The initial uptake of Mo(CO)6 after the inhibitor pivalic acid (100 Pa; a full layer wherever it stays) on bare Mo(110) against amorphous Si₃N₄ having 4.3 NH₂ and 4.3 NH sites per nm² (precursor at 10 Pa) was studied in transition-state theory on rev-vdW-DF2//r2SCAN+rVV10 (no better than guessing on published processes) (remark: this method missed its lab check on sticking probabilities; first steps on ideal surfaces, not a film's selectivity; one patch of a glass that a learned potential made; the slab has a lower form; this approach missed its lab check on selectivity; uptake on Mo(110) is rough; uptake on Si3N4 is rough), where its log10 of the Mo(110)/Si₃N₄ uptake rate ratio at 250 °C equals -3.8.